First-principles data

P on N's site next to a vacancy of Ga in wurtzite GaN [P63mc] (charge -3, atom: P with 3 Ga at 2.23 to 2.24 Å, part of the defect) was studied in HSE06 ΔSCF on r2SCAN geometries (remark: such values missed their lab check, which had only other elements), where its P 2p core-level binding energy shift relative to substitutional P on the Ga site in charge state +2 equals -7.98 eV.